Computed values

Q: What does GW (G0W0@HSE06) give for rhombohedral Cd2YAsO6 (R3, No. 146)?
A: The calculated lowest direct bandgap is 4.122 eV.

Task: estimate the HSE06 result for tetragonal AlIn2Sc (P4/mmm, No. 123).
Answer: elastic stiffness coefficient c33 121.3 GPa, elastic stiffness coefficient c44 32.08 GPa, VRH Poisson's ratio 0.283, vL (polycrystal) 4.459 km s⁻¹, speed of sound (shear waves, polycrystal) 2.453 km s⁻¹ and θD from the mean sound velocity 296.2 K

Q: What does r2SCAN give for V3C2N (Immm) (+1% biaxial strain in the (001) plane)?
A: The cell parameter a is 2.949 Å, the lattice parameter b is 4.161 Å, the cell parameter along the c axis is 8.737 Å, the density ρ is 5.912 g/cm3, the nearest-neighbor distance averaged over all atoms is 2.048 Å and the shortest center-to-vertex distance in the C coordination polyhedron is 2.034 Å.

Task: estimate the HSE12s result for In (R-3m).
Answer: calculated energy gap 0.00 eV
Experimentally, In (phase not stated) has a band gap of 0 eV (a metal, no gap).

Task: estimate the PET-OMat-S (machine-learned potential) result for MgRh2 (Fd-3m) (remark: without LO-TO splitting).
Answer: ω_max(Γ) 332 cm^-1

Task: estimate the PBEsol result for monoclinic Sr4Sb3AsH4 (Cm, No. 8).
Answer: polycrystalline shear modulus in the Voigt-Reuss-Hill approximation 16.70 GPa, E_Hill 42.38 GPa, highest phonon frequency at q = 0 for the cell used in the calculation 1840 cm^-1, enthalpy of mixing ΔH_mix from the P21/m end members SrAsH and SrSbH 10.02 meV/atom, VRH Poisson's ratio 0.269 and vL (polycrystal) 3.399 km s⁻¹

Q: What does HSE06 give for tetragonal HfTiSb (I4mm, No. 107)?
A: The mean density of states in a window of roughly ±0.2 eV centred on EF is 0.729 states/eV per atom and the average Fermi velocity is 2.645 10⁵ m/s.

Task: estimate the r²SCAN+D3(BJ) result for tetragonal ordered Na2Se0.5S0.5 (P4/mmm, No. 123) (1/1 superlattice) (remark: doubtful: it includes the strain energy of another functional's geometry).
Answer: enthalpy of formation -1.31 eV per atom